Calculated properties

the gas-phase dissociation ZnMeEt⁺ → ZnMe⁺ + C2H5 | ωB97M-V//ωB97X-D3(BJ) (remark: not checked against measurements) | dissociation energy at 0 K: 1.67 eV
gas-phase dissociation Y(SiH3)3⁺ (rearranged) → Y(SiH3)2⁺ + SiH3 | ωB97M-V//ωB97X-D3(BJ) (remark: not checked against measurements; a ground state's spin is unsure) | dissociation energy at 0 K: 2.24 eV